First-principles data

Compound	Symmetry	Case	Functional	Remark	Result
Cr₂ZnC	R-3m	-	mBEEF	-	density of states N(E) averaged over approximately EF ± 0.2 eV 0.851 states/eV per atom; average band velocity magnitude at EF 2.768 10⁵ m/s
Ru₂Al₃	I4/mmm	uniaxial [100] strain of +0.75%	r2SCAN-L	doubtful: the average over energy may be far from the value at the Fermi level itself, and can even change the other way	density of states N(E) averaged over approximately EF ± 0.2 eV 0.250 states/eV per atom
WSi₈	I4/mmm	-	DFT-HSE06	-	density of states N(E) averaged over approximately EF ± 0.2 eV 0.281 states/eV per atom
Sr₃PtIn₃Sn₂	P-62m	-	DFT (LDA)	-	density of states N(E) averaged over approximately EF ± 0.2 eV 0.408 states/eV per atom
Au₃Mg₄	I4/mmm	(110)-plane biaxial strain: +2.4%	DFT-PBEsol	-	density of states N(E) averaged over approximately EF ± 0.2 eV 0.315 states/eV per atom; elastic strain energy 9.774 meV per atom; avg. in-plane stress (+ = tension) 3.387 GPa
rock-salt GaAs	Fm-3m	-	DFT-HSE06	-	density of states N(E) averaged over approximately EF ± 0.2 eV 0.488 states/eV per atom; average band velocity magnitude at EF 9.985 10⁵ m/s
Ca2Co2SiN	Immm	-1% biaxial strain in the (010) plane	DFT-r2SCAN	-	density of states N(E) averaged over approximately EF ± 0.2 eV 0.477 states/eV per atom; elastic strain energy 1.995 meV per atom; avg. in-plane stress (+ = tension) -1.873 GPa
MgSc₂Ru	P4/mmm	-	DFT-r2SCAN	-	density of states N(E) averaged over approximately EF ± 0.2 eV 0.455 states/eV per atom; average band velocity magnitude at EF 3.811 10⁵ m/s; GH 40.10 GPa; isotropic Young's modulus in the Voigt–Reuss–Hill (VRH) scheme 101.4 GPa; C11 185.4 GPa; C12 31.96 GPa
Hf₂CN	C2/m	-	N12	-	density of states N(E) averaged over approximately EF ± 0.2 eV 0.221 states/eV per atom
CaNi2Ga	P63/mmc	on the lattice of LaNi2Ga	TM	-	density of states N(E) averaged over approximately EF ± 0.2 eV 0.653 states/eV per atom
Ni4Ag	I4/m	-	optB88-vdW+SOC	-	density of states N(E) averaged over approximately EF ± 0.2 eV 1.559 states/eV per atom; largest atomic spin magnetic moment 0.524 μ_B; maximum absolute m_orb over all atomic sites 0.048 μ_B
AgCu7	P-6m2	at 12 GPa	WC	-	density of states N(E) averaged over approximately EF ± 0.2 eV 0.316 states/eV per atom